crystal & symmetry & system & functional & remark & result \\
\hline
AmOCl & P4/nmm & +2.25% uniaxial strain along [110], other dimensions held & PBEsol+SOC & doubtful & DOS near EF (about ±0.2 eV) 1.557 states/eV per atom \\
TiPt₂Al₄ & R3̄m & biaxially strained by -0.75% in the (112̄0) plane & PBEsol & - & DOS near EF (about ±0.2 eV) 0.584 states/eV per atom; spin polarisation near the Fermi level 53.19 %; maximum local spin moment 0.471 μ_B; energy relative to the unstrained structure 1.551 meV atom⁻¹; ⟨σ∥⟩ (tension positive) -2.051 GPa \\
Ag₃AsSe₄ & P4̄3m & - & SG4 & doubtful & DOS near EF (about ±0.2 eV) 0.464 states/eV per atom \\
TaS & P6₃/mmc & - & LDA & - & DOS near EF (about ±0.2 eV) 0.597 states/eV per atom; mean magnitude of the group velocity on the Fermi surface 6.219 10⁵ m/s \\
W₇Ge & I4/mmm & using the V₇Ge cell parameters & SOGGA11 & - & DOS near EF (about ±0.2 eV) 0.465 states/eV per atom \\
Hf₄Ru₅In & P4/mmm & - & vdW-DF3-opt2 & - & DOS near EF (about ±0.2 eV) 0.238 states/eV per atom \\
Fe₅CoRh₂ & I4/mmm & biaxially strained by -0.75% in the (001) plane & PBEsol & - & DOS near EF (about ±0.2 eV) 0.683 states/eV per atom; spin polarisation near the Fermi level -51.74 %; maximum local spin moment 2.879 μ_B; energy relative to the unstrained structure 1.318 meV atom⁻¹; ⟨σ∥⟩ (tension positive) -2.103 GPa \\
LiSc4Co2 & R-3m & on the lattice of LiSc4Ir2 & WC & - & DOS near EF (about ±0.2 eV) 0.973 states/eV per atom \\
ZrPtSe₂Te₂ & P3̄m1 & - & r2SCAN+D3(BJ) & - & DOS near EF (about ±0.2 eV) 0.268 states/eV per atom \\
AuAlSe₂ & R3m & - & LDA & - & DOS near EF (about ±0.2 eV) 0.165 states/eV per atom; mean magnitude of the group velocity on the Fermi surface 3.263 10⁵ m/s \\
VCr₂GaO₆ & R3 & - & PBEsol & not the ground state & DOS near EF (about ±0.2 eV) 0.417 states/eV per atom; spin polarisation near the Fermi level 99.17 %; maximum local spin moment 2.886 μ_B \\
Sc₂PdSb₃ & P4̄m2 & - & HSE06 & doubtful & DOS near EF (about ±0.2 eV) 0.419 states/eV per atom \\